DFT results

amorphous Ga-Zn-O with Ga:Zn = 5:1, Ga atom (bonded to 5 O; 3.96 Å from the defect) at interstitial H (charge +1; as a hydroxyl; nearest metals Ga at 2.4 Å, Ga at 2.5 Å, Ga at 2.7 Å, Ga at 3.1 Å and Ga at 3.4 Å)
functional: r2SCAN
remark: not checked against measurements; a learned potential made the glass; includes a lasting rearrangement of the glass; without the cell's charged background, about 0.2 eV higher per unit of positive charge; with the core hole its sign may differ
initial-state Ga 1s core-level binding energy shift relative to the Ga average in the defect-free film: 0.05 eV
Ga 1s binding energy shift in the initial-state approximation, relative to the same atom without the defect: -0.13 eV

amorphous In-Ga-O with In:Ga = 1:5, Ga atom (with a share of the trapped electrons; neighbours O at 1.92, 1.95 and 1.96 Å; H at 2.03 Å; nearest metal Ga at 2.38 Å; 1.36 Å from the defect) at an O vacancy holding one H (charge -1; as H on metal; the missing O was bonded to 3 Ga; nearest metals Ga at 1.4 Å, Ga at 1.9 Å, Ga at 2.0 Å, Ga at 3.2 Å and Ga at 3.5 Å)
functional: r2SCAN
remark: not checked against measurements; a learned potential made the glass; metals trap two of the electrons, and in HSE06 such forms are almost never as stable as charge +1; without the cell's charged background, about 0.2 eV higher per unit of positive charge; with the core hole its sign may differ
initial-state Ga 1s core-level binding energy shift relative to the Ga average in the defect-free film: 0.15 eV
Ga 1s binding energy shift in the initial-state approximation, relative to the same atom without the defect: 0.02 eV